Computed values

* Ga-P bond breaking by OH⁻(aq) in GaP modeled as a Ga(OH)₂(H₂O)-PH₂ cluster, no further explicit waters, etchant at 1 mol/L, hydrolysis: r2SCAN-D4/SMD//B3LYP-D4 (remark: this method missed its lab check; includes the metal's uptake of water; the metal may hold too few waters; with so few waters the separated reactants lie too high, so the etchant seems too reactive) ΔG(separated reactants → reactant complex) at 25 °C -102.8 kJ mol⁻¹, ΔG(separated reactants → TS, 25 °C) for concerted Ga–O formation, Ga–P cleavage and H transfer -8.7 kJ mol⁻¹, G(product complex) − G(separated reactants) at 25 °C -108.9 kJ mol⁻¹
* Si-Si bond cleavage in Si(SiH₃)F₂-SiH₃ (a cluster model of silicon) by HF in aqueous solution, 2 additional explicit water molecules, 1 M etchant, associative mechanism: DLPNO-CCSD(T)/CBS//B3LYP-D4 plus ωB97M-V/SMD solvation (remark: this method missed its lab check) ΔG(separated reactants → reactant complex) at 25 °C 30.2 kJ mol⁻¹, ΔG_TS1 referenced to the separate reactants (Si–F bond making and H transfer, T = 25 °C) 43.3 kJ mol⁻¹, free energy ΔG of the reaction intermediate referenced to infinitely separated reactants (adduct, 25 °C) 41.5 kJ mol⁻¹, TS2 free energy referenced to the infinitely separated reactants (Si–Si bond rupture and H transfer, 25 °C) 105.2 kJ mol⁻¹, G(product complex) − G(separated reactants) at 25 °C -96.5 kJ mol⁻¹
* H₃O⁺-mediated Si–N bond hydrolysis in Si(NH₂)₃–NHBH₂ (SiBN cluster model) in aqueous solution, 3 additional explicit water molecules, 1 M etchant, associative mechanism: LC-ωPBE-D3(BJ)/SMD//B3LYP-D4 (remark: this method missed its lab check) ΔG(separated reactants → reactant complex) at 25 °C -20.4 kJ mol⁻¹, Gibbs free energy change at 25 °C from the separated reactants to transition state 1 (Si-O bond-forming step) 0.1 kJ mol⁻¹, relative free energy ΔG of the adduct IM1 at 25 °C (separated reactants taken as zero) -30.5 kJ mol⁻¹, G_rel of the 2nd TS (3 H transfers, T = 25 °C, zero at isolated reactants) -7.7 kJ mol⁻¹, relative Gibbs energy of the adduct INT2 (25 °C, separated reactants as zero) -81.5 kJ mol⁻¹, ΔG of TS3 vs. separated reactants (Si-O bond forming, 2 H transfers, 25 °C) -24.4 kJ mol⁻¹
* the aqueous cleavage of the Ge-H bond of Ge(GeH3)F2-H (a cluster model of germanium) by HF2⁻, 3 further explicit waters, etchant at 1 mol/L, associative path: PBE0-D3(BJ)/SMD//B3LYP-D4 (remark: this method missed its lab check) ΔG(separated reactants → reactant complex) at 25 °C 28.9 kJ mol⁻¹, relative free energy ΔG of the adduct IM1 at 25 °C (separated reactants taken as zero) 15.5 kJ mol⁻¹, relative Gibbs energy of the adduct INT2 (25 °C, separated reactants as zero) 66.4 kJ mol⁻¹, Gibbs energy of the third transition state relative to the separated reactants (Ge-H breaks and H transfer, 25 °C) 106.1 kJ/mol, G(product complex) − G(separated reactants) at 25 °C -12.6 kJ mol⁻¹
* aqueous cleavage of the Si-Sb bond of SiH2(OH)-SbH2 (a cluster model of antimony-doped silicon) by OH⁻, 3 additional explicit water molecules, 1 M etchant, associative mechanism: ωB97M-V/C-PCM//B3LYP-D4 (remark: this method missed its lab check) ΔG(separated reactants → reactant complex) at 25 °C -16.5 kJ mol⁻¹, Gibbs free energy change at 25 °C from the separated reactants to transition state 1 (Si-O bond-forming step) 34.8 kJ mol⁻¹, relative free energy ΔG of the adduct IM1 at 25 °C (separated reactants taken as zero) -14.8 kJ mol⁻¹, second-intermediate free energy referenced to the free reactants (bond broken, entering group bonded to the centre, 25 °C) -70.7 kJ mol⁻¹, ΔG(TS3, H transfer) vs. separated reactants at 25 °C -30.2 kJ mol⁻¹, G(product complex) − G(separated reactants) at 25 °C -75.2 kJ mol⁻¹
* Si-O bond-breaking step in wet etching of SiO₂ (modeled by the Si(OH)₃-OSiH₃ cluster) by liquid water, no further explicit waters, etchant at 1 mol/L, associative path: ωB97M-V/C-PCM//B3LYP-D4 (remark: this method missed its lab check) ΔG(separated reactants → reactant complex) at 25 °C 9.3 kJ mol⁻¹, Gibbs free energy change at 25 °C from the separated reactants to transition state 1 (Si-O bond-forming step) 104.8 kJ mol⁻¹, free energy ΔG of the reaction intermediate referenced to infinitely separated reactants (adduct, 25 °C) 101.6 kJ mol⁻¹, ΔG(separated reactants → TS2) for Si–O bond cleavage with transfer of hydrogen at 25 °C 142.0 kJ mol⁻¹, G(product complex) − G(separated reactants) at 25 °C 29.5 kJ mol⁻¹
* aqueous cleavage of the Si-O bond of Si(OH)2(O⁻)-OSiH3 (a cluster model of SiO2 in an alkali) by acid hydrolysis with H3O⁺, 3 additional explicit water molecules, 1 M etchant, associative mechanism: PBE0-D3(BJ)/SMD//B3LYP-D4 (remark: this method missed its lab check) ΔG(separated reactants → reactant complex) at 25 °C -69.1 kJ mol⁻¹, Gibbs free energy change at 25 °C from the separated reactants to transition state 1 (Si-O bond-forming step) -17.6 kJ mol⁻¹, relative free energy ΔG of the adduct IM1 at 25 °C (separated reactants taken as zero) -20.1 kJ mol⁻¹, relative Gibbs energy of the adduct INT2 (25 °C, separated reactants as zero) 4.2 kJ mol⁻¹, G(product complex) − G(separated reactants) at 25 °C -55.1 kJ mol⁻¹
* the aqueous cleavage of the In-O bond of In(OH)2(H2O)-OIn(OH)2(H2O) (a cluster model of In2O3) by NH3, 3 further explicit waters, etchant at 1 mol/L, a path on which the metal first binds the new group: ωB97M-V/SMD//B3LYP-D4 (remark: this method missed its lab check; includes the metal's uptake of water; the metal may hold too few waters; forms with a further bridge, which can be much lower, were left out) ΔG(separated reactants → reactant complex) at 25 °C -36.2 kJ mol⁻¹, Gibbs free energy change at 25 °C from the separated reactants to transition state 1 (In-N bond-forming step) -14.5 kJ mol⁻¹, free energy at 25 °C of the intermediate with the bond unbroken and a new non-aqua ligand on the metal centre, relative to the isolated reactants -66.8 kJ mol⁻¹, ΔG of TS2 vs. separated reactants (In–O cleavage, 25 °C) -23.3 kJ mol⁻¹, G(product complex) − G(separated reactants) at 25 °C -31.1 kJ mol⁻¹
* aqueous cleavage of the Si-O bond of Si(OSiH3)2(OH)-OSiH3 (a cluster model of SiO2) by water (helped by acetic acid), 3 additional explicit water molecules, 1 M etchant, associative mechanism: PBE0-D3(BJ)/SMD//B3LYP-D4 (remark: this method missed its lab check) ΔG(separated reactants → reactant complex) at 25 °C 12.6 kJ mol⁻¹, Gibbs free energy change at 25 °C from the separated reactants to transition state 1 (Si-O bond-forming step) 66.5 kJ mol⁻¹, free energy ΔG of the reaction intermediate referenced to infinitely separated reactants (adduct, 25 °C) 57.9 kJ mol⁻¹, Gibbs free energy of TS2 (Si–O bond cleavage with 2 H transfers) relative to the separated reactants at 25 °C 80.3 kJ mol⁻¹, G(product complex) − G(separated reactants) at 25 °C 24.4 kJ mol⁻¹
* Si-Si bond cleavage in SiH(SiH₃)₂-SiH₃ (a cluster model of silicon) by H₃PO₄ in aqueous solution, adduct-free direct pathway, 1 M etchant, 3 added explicit waters: LC-ωPBE-D3(BJ)/SMD//B3LYP-D4 (remark: this method missed its lab check) ΔG(separated reactants → reactant complex) at 25 °C 29.4 kJ mol⁻¹, ΔGTS vs. isolated reactants (Si–O formation + Si–Si scission + 2 H transfers, T = 25 °C) 155.0 kJ mol⁻¹, G(product complex) − G(separated reactants) at 25 °C -28.1 kJ mol⁻¹
* Si–O bond scission by H₃PO₄ in water for the SiH₂(OH)–OSiH₃ cluster model of hydrogen silsesquioxane (HSQ), 3 additional explicit water molecules, 1 M etchant, associative mechanism: LC-ωPBE-D3(BJ)/SMD//B3LYP-D4 (remark: this method missed its lab check) ΔG(separated reactants → reactant complex) at 25 °C 21.9 kJ mol⁻¹, Gibbs free energy change at 25 °C from the separated reactants to transition state 1 (Si-O bond-forming step) 66.2 kJ mol⁻¹, free energy ΔG of the reaction intermediate referenced to infinitely separated reactants (adduct, 25 °C) 60.4 kJ mol⁻¹, ΔG(separated reactants → TS2) for Si–O bond cleavage with transfer of hydrogen at 25 °C 59.5 kJ mol⁻¹, G(product complex) − G(separated reactants) at 25 °C 35.3 kJ mol⁻¹
* H₃PO₄-assisted hydrolysis of the Si–N bond in the SiCN cluster model Si(NH₂)₃-N(CH₃)SiH₃ in aqueous solution, 3 additional explicit water molecules, 1 M etchant, associative mechanism: LC-ωPBE-D3(BJ)/SMD//B3LYP-D4 (remark: this method missed its lab check) ΔG(separated reactants → reactant complex) at 25 °C -29.1 kJ mol⁻¹, relative free energy ΔG of the adduct IM1 at 25 °C (separated reactants taken as zero) -38.4 kJ mol⁻¹, G_rel of the 2nd TS (2 H transfers, T = 25 °C, zero at isolated reactants) -28.5 kJ mol⁻¹, relative Gibbs energy of the adduct INT2 (25 °C, separated reactants as zero) -77.3 kJ mol⁻¹, Gibbs free energy change at 25 °C from the separated reactants to the third transition state (2 H transfers) -41.6 kJ mol⁻¹, Gibbs free energy of the third intermediate (adduct) relative to the separated reactants at 25 °C -47.0 kJ mol⁻¹
* cleavage of the Si–Si bond in the Si cluster model Si(OH)₃-SiH₃ by aqueous F⁻, 1 further explicit water, etchant at 1 mol/L, associative path: ωB97M-V/C-PCM//B3LYP-D4 (remark: this method missed its lab check; with so few waters the separated reactants lie too high, so the etchant seems too reactive) ΔG(separated reactants → reactant complex) at 25 °C -18.4 kJ mol⁻¹, Gibbs free energy change at 25 °C from the separated reactants to transition state 1 (Si-F bond-forming step) 1.3 kJ mol⁻¹, free energy ΔG of the reaction intermediate referenced to infinitely separated reactants (adduct, 25 °C) -13.9 kJ mol⁻¹, TS2 free energy referenced to the infinitely separated reactants (Si–Si bond rupture and H transfer, 25 °C) -10.3 kJ mol⁻¹, G(product complex) − G(separated reactants) at 25 °C -115.8 kJ mol⁻¹
* Y-O bond breaking by OH⁻(aq) in Y₂O₃ modeled as an Y(OH)₂(H₂O)-OY(OH)₂(H₂O) cluster, 3 additional explicit water molecules, 1 M etchant, hydrolysis: PBE0-D3(BJ)/SMD//B3LYP-D4 (remark: this method missed its lab check; includes the metal's uptake of water; the metal may hold too few waters; forms with a further bridge, which can be much lower, were left out) ΔG(separated reactants → reactant complex) at 25 °C -55.5 kJ mol⁻¹, relative Gibbs free energy of the Y–O cleavage TS at 25 °C (separated reactants = 0) -29.1 kJ mol⁻¹, G(product complex) − G(separated reactants) at 25 °C -35.0 kJ mol⁻¹
* aqueous cleavage of the Si-N bond of Si(NH2)2(OH)-NHSiH3 (a cluster model of silicon nitride) by water (helped by NH4⁺), 3 additional explicit water molecules, 1 M etchant, associative mechanism: LC-ωPBE-D3(BJ)/SMD//B3LYP-D4 (remark: this method missed its lab check) ΔG(separated reactants → reactant complex) at 25 °C 20.8 kJ mol⁻¹, ΔG_TS1 referenced to the separate reactants (Si–O bond making and H transfer, T = 25 °C) 44.2 kJ mol⁻¹, relative free energy ΔG of the adduct IM1 at 25 °C (separated reactants taken as zero) -6.1 kJ mol⁻¹, ΔG‡(TS2, H transfer) measured from the separated reactants at 25 °C 11.0 kJ mol⁻¹, relative Gibbs energy of the adduct INT2 (25 °C, separated reactants as zero) -3.7 kJ mol⁻¹, Gibbs free energy of the third intermediate (adduct) relative to the separated reactants at 25 °C 0.1 kJ mol⁻¹
* Si–O bond-breaking reaction of water with Si(OH)₂F-OSiH₃ (a cluster mimicking SiO₂) promoted by aqueous ethane-1,2-diamine, 3 additional explicit water molecules, 1 M etchant, associative mechanism: r2SCAN-D4/SMD//B3LYP-D4 (remark: this method missed its lab check) ΔG(separated reactants → reactant complex) at 25 °C -18.2 kJ mol⁻¹, ΔG_TS1 vs. isolated reactants (Si–O bond making plus 2 H transfers, T = 25 °C) 22.7 kJ mol⁻¹, free energy ΔG of the reaction intermediate referenced to infinitely separated reactants (adduct, 25 °C) -5.3 kJ mol⁻¹, ΔG of TS2 vs. separated reactants (Si–O cleavage, 25 °C) 20.0 kJ mol⁻¹, G(product complex) − G(separated reactants) at 25 °C -17.7 kJ mol⁻¹
* aqueous cleavage of the Ge-Ge bond of GeH3-GeH3 (a cluster model of germanium) by water, 3 additional explicit water molecules, pure water, direct pathway without an adduct: ωB97M-V/C-PCM//B3LYP-D4 (remark: this method missed its lab check) ΔG(separated reactants → reactant complex) at 25 °C 33.5 kJ mol⁻¹, G(intermediate) − G(separated reactants) at 25 °C (bond broken, new group on the center) 159.1 kJ mol⁻¹, ΔG‡(TS2, H transfer) measured from the separated reactants at 25 °C 160.8 kJ mol⁻¹, G(product complex) − G(separated reactants) at 25 °C 42.1 kJ mol⁻¹
* the aqueous cleavage of the Si-O bond of Si(OH)3-OSiF3 (a cluster model of SiO2) by acid hydrolysis with H3O⁺, 3 further explicit waters, etchant at 1 mol/L, associative path: PBE0-D3(BJ)/SMD//B3LYP-D4 (remark: this method missed its lab check; probably too high, as the hydronium must stay beside the bond) ΔG(separated reactants → reactant complex) at 25 °C 24.0 kJ mol⁻¹, Gibbs free energy change at 25 °C from the separated reactants to transition state 1 (Si-O bond-forming step) 65.2 kJ mol⁻¹, free energy ΔG of the reaction intermediate referenced to infinitely separated reactants (adduct, 25 °C) 63.8 kJ mol⁻¹, ΔG(separated reactants → TS2) for Si–O bond cleavage with transfer of hydrogen at 25 °C 81.7 kJ mol⁻¹, G(product complex) − G(separated reactants) at 25 °C 43.5 kJ mol⁻¹
* aqueous cleavage of the B-O bond of B(OH)2-OSi(OH)3 (a cluster model of borosilicate glass) by water (helped by NH4⁺), 3 additional explicit water molecules, 1 M etchant, associative mechanism: PBE0-D3(BJ)/SMD//B3LYP-D4 (remark: this method missed its lab check) ΔG(separated reactants → reactant complex) at 25 °C 11.7 kJ mol⁻¹, Gibbs free energy change at 25 °C from the separated reactants to transition state 1 (B-O bond-forming step) 45.5 kJ mol⁻¹, relative free energy ΔG of the adduct IM1 at 25 °C (separated reactants taken as zero) 36.8 kJ mol⁻¹, relative Gibbs energy of the adduct INT2 (25 °C, separated reactants as zero) 47.6 kJ mol⁻¹, ΔG(isolated reactants → TS3) at 25 °C with B-O bond breaking and H transfer in TS3 56.8 kJ mol⁻¹, G(product complex) − G(separated reactants) at 25 °C 13.6 kJ mol⁻¹
* aqueous cleavage of the Si-O bond of Si(CH3)3-OSiH3 (a cluster model of a low-k organosilicate) by NH2OH (by its O), 3 additional explicit water molecules, 1 M etchant, associative mechanism: LC-ωPBE-D3(BJ)/SMD//B3LYP-D4 (remark: this method missed its lab check) ΔG(separated reactants → reactant complex) at 25 °C 30.3 kJ mol⁻¹, Gibbs free energy change at 25 °C from the separated reactants to transition state 1 (Si-O bond-forming step) 91.9 kJ mol⁻¹, free energy ΔG of the reaction intermediate referenced to infinitely separated reactants (adduct, 25 °C) 87.1 kJ mol⁻¹, ΔG of TS2 vs. separated reactants (Si–O cleavage, 25 °C) 110.5 kJ mol⁻¹, G(product complex) − G(separated reactants) at 25 °C 47.0 kJ mol⁻¹
* Si–N bond-breaking reaction between HCl and Si(OH)₃-NH₂ (silicon nitride in the cluster approximation) under aqueous conditions, associative reaction path, 1 M etchant as a preformed complex, 3 added explicit waters: DLPNO-CCSD(T)/CBS//B3LYP-D4 plus ωB97M-V/SMD solvation (remark: this method missed its lab check) ΔG(separated reactants → reactant complex) at 25 °C -30.4 kJ mol⁻¹, Gibbs free energy change at 25 °C from the separated reactants to transition state 1 (Si-Cl bond-forming step) -5.7 kJ mol⁻¹, free energy ΔG of the reaction intermediate referenced to infinitely separated reactants (adduct, 25 °C) -16.7 kJ mol⁻¹, ΔG of TS2 vs. separated reactants (Si–N cleavage, 25 °C) 14.3 kJ mol⁻¹, G(product complex) − G(separated reactants) at 25 °C -10.5 kJ mol⁻¹
* Si–Si bond cleavage in the silicon cluster model SiH(SiH₃)₂-SiH₃ by HF with HCl in aqueous solution, 3 additional explicit water molecules, 1 M preassociated etchant, direct pathway without adduct formation: PBE0-D3(BJ)/SMD//B3LYP-D4 (remark: this method missed its lab check) ΔG(separated reactants → reactant complex) at 25 °C 27.7 kJ mol⁻¹, ΔGTS vs. isolated reactants (Si–F formation + Si–Si scission + 2 H transfers, T = 25 °C) 133.8 kJ mol⁻¹, G(product complex) − G(separated reactants) at 25 °C -23.0 kJ mol⁻¹
* aqueous cleavage of the Ge-O bond of GeH2(GeH3)-OH (a cluster model of germanium) by F⁻, 3 additional explicit water molecules, 1 M etchant, associative mechanism: ωB97M-V/C-PCM//B3LYP-D4 (remark: this method missed its lab check) ΔG(separated reactants → reactant complex) at 25 °C 27.1 kJ mol⁻¹, free energy ΔG of the reaction intermediate referenced to infinitely separated reactants (adduct, 25 °C) 35.5 kJ mol⁻¹, G(product complex) − G(separated reactants) at 25 °C 35.5 kJ mol⁻¹
* rupture of the Ge–H bond in Ge(OH)₃-H on reaction with F⁻ in aqueous medium, 3 additional explicit water molecules, 1 M etchant, associative mechanism: LC-ωPBE-D3(BJ)/SMD//B3LYP-D4 (remark: this method missed its lab check) ΔG(separated reactants → reactant complex) at 25 °C 25.1 kJ mol⁻¹, Gibbs free energy change at 25 °C from the separated reactants to transition state 1 (Ge-F bond-forming step) 40.0 kJ mol⁻¹, relative free energy ΔG of the adduct IM1 at 25 °C (separated reactants taken as zero) 37.5 kJ mol⁻¹, ΔG of TS2 vs. separated reactants (Ge–H cleavage, 25 °C) 156.6 kJ mol⁻¹, second-intermediate free energy referenced to the free reactants (bond broken, entering group bonded to the centre, 25 °C) 143.9 kJ mol⁻¹, Gibbs free energy change at 25 °C from the separated reactants to the third transition state (2 H transfers) 156.0 kJ mol⁻¹